DFT results

Q: What does r2SCAN on r2SCAN+rVV10 geometries give for a substrate-free HfO$_2$ film 5 cation layers thick, cut parallel to the (101) plane of the tetragonal P42/nmc crystal (indexed in a 3.6 × 3.6 × 5.2 Å basis, double-sided H$_2$O adsorption, 3 per side per 45 Å² cell) (remark: the same calculation in r2SCAN+rVV10 missed its lab check; the bare film is only metastable; it may have no barrier to the lower form; only metastable)?
A: The integral adsorption energy per H$_2$O, starting from the uncovered film (negative for exothermic uptake) is -1.302 eV.